Q: What does HSE06@PBE give for ferroelectric NbLiO3?
A: The theoretical bandgap energy is 5.45 eV.
In the lab, NbLiO3 (R3c) shows a band gap of 4.0 eV (approximate value).

Q: What does DFT-PBE give for monoclinic ZrGeSiO6 (P2, No. 3)?
A: The conduction-band effective mass is 0.79 m_e.

Q: What does DFT (LDA) give for Nb2CN (Imm2)?
A: The DOS within ~0.2 eV of EF is 0.519 states/eV per atom and the avg. Fermi velocity vF is 3.367 10⁵ m/s.

Q: What does DFT-PBE give for orthorhombic V3NbO8 (Cmmm, No. 65) (shear strain of +4.5% between the [001] and [100] directions)?
A: The mean distance to the closest neighbouring atom is 1.942 Å, the shortest bond length from V to its first coordination sphere is 1.902 Å and the longest V bond length in the first coordination shell is 2.030 Å.

Q: What does optB88-vdW give for hexagonal ReMoSe4 (P-6m2, No. 187)?
A: The DOS within ~0.2 eV of EF is 0.557 states/eV per atom.

Q: What does DFT-PBE give for LuYTi2O6 (P4/mmm) (remark: without LO-TO splitting)?
A: The highest Γ-point phonon frequency is 722 1/cm.

Task: estimate the DFT-PBE result for Cu2InGaO4 (P-3m1).
Answer: a-axis length 3.186 Å, cell length c 11.64 Å, theoretical density 6.092 g/cm3, mean distance to the closest neighbouring atom 1.922 Å, shortest bond length from Ga to its first coordination sphere 2.075 Å and longest Ga bond length in the first coordination shell 2.075 Å

Task: estimate the DFT-PBE result for SnSiO4 (F-43m).
Answer: formation energy from the elements -1.93 eV/atom